First-principles data

Within mTASK, the ScAg<sub>2</sub>Zn(001) surface (space group Cmcm) (film thickness 9.2 Å) is found to have a density of electronic states g(E) within roughly 0.2 eV on either side of the Fermi level of 0.598 states/eV per atom. Within r2SCAN+SOC, Rh<sub>3</sub>PtAl<sub>4</sub> (space group P4/mmm) is found to have a density of electronic states g(E) within roughly 0.2 eV on either side of the Fermi level of 0.296 states/eV per atom.